Computed values

## bare Si(100), with buckled dimers (p(2×2)), band of the symmetric Si-C stretch of CH3 bonded to Si (one mode per cell) at the reacting site after the step SiMe3Cl → SiMe3* + Cl*, 1.2 nm² cell
PBEsol results
remark: the product may have lower forms
ν̃_harm: 608 cm-1

## alpha-cristobalite SiO2 (101) surface carrying 4.9 × 10¹⁴ single silanols/cm², band of the antisymmetric deformation of CH3 bonded to O (6 modes per cell) at the reacting site after the step O-H* + Hf(OMe)4 → O-Hf(OMe)3* + MeOH, in-plane cell area of 1.6 nm²
r²SCAN+rVV10 results
remark: such values missed their lab check in r2SCAN+rVV10; the product may have lower forms
intensity-weighted mean harmonic frequency: 1487 cm-1
harmonic wavenumber ν̃ of the deuterated analogue (D instead of H): 1072 cm-1

## monoclinic hafnia (P2_1/c, no. 14), silicon–nitrogen complex (Si_Hf–N_i), charge -1, at a 4-fold site of O, C1 symmetry, local vibrational mode: the 2nd highest of 4
PBEsol at r²SCAN's lattice results
remark: its lab check passed, but had no case like this
ν_harm: 873 cm-1

## (0001)-oriented β-Si3N4 with 6.0 NH2 and 6.0 NH surface species per nm², band of the skeletal bend at CH bonded to two C and Hf (mixed with the skeletal bend at Hf bonded to five C and three N; bend of CH bonded to two C and Hf; the higher in wavenumber of 2 such; 2 modes per cell) at the reacting site after the step N-H* + HfCp(NMe2)3 → N-Hf(C5H5)(NMe2)2* + HNMe2, in-plane cell area of 1.5 nm²
rev-vdW-DF2 results
remark: such values missed their lab check in r2SCAN+rVV10; the product may have lower forms
intensity-weighted mean harmonic frequency: 834 cm-1